DFT results

Crystal & Symmetry & System & Functional & Total spin magnetic moment of the cell [Bohr magnetons] & Maximum local spin moment [Bohr magnetons] \\
\hline
cadmium carbodiimide (CdCN$_{2}$) & R$\bar{3}$m & Ge$_{N}$ center, 6.25% Ge & HSE & 1 & 0.263 \\
Cs$_{2}$TaOCl$_{5}$ & I4mm & neutral V$_{Cs}$ center, 36-atom cell & r²SCAN & 1 & 0.205 \\
Na$_{2}$MnGeO$_{4}$ & Pc & Fe$_{Mn}$ center, 1 in 4 & GGA-PBEsol & 19.07 & 4.024 \\
CaMnF6 & Fm-3m & Fe substituting for Mn, 1 in 4 & r²SCAN & 13 & 3.493 \\